surface reaction MoO2(NH2)Br(ads) → MoO2Br(ads) + NH2(ads) on Mo/N-terminated β-Mo2N(001)
functional: rev-vdW-DF2
TS Mo···N distance (bond cleavage): 2.97 Å
rigid-slab imaginary frequency at the first-order saddle point, given as a positive number: 203 cm^-1
net Bader charge of the adsorbate at the transition state: -1.54 e
ZPE correction to the forward barrier: -0.04 eV

reaction Mo((CH3)3CN)2(N(CH3)2)2* → Mo((CH3)3CN)2(N(CH3)2)* + N(CH3)2* on Mo(110)
functional: rev-vdW-DF2
TS Mo···N distance (bond cleavage): 2.81 Å
rigid-slab imaginary frequency at the first-order saddle point, given as a positive number: 241 cm^-1
net Bader charge of the adsorbate at the transition state: -1.68 e
ZPE correction to the forward barrier: -0.03 eV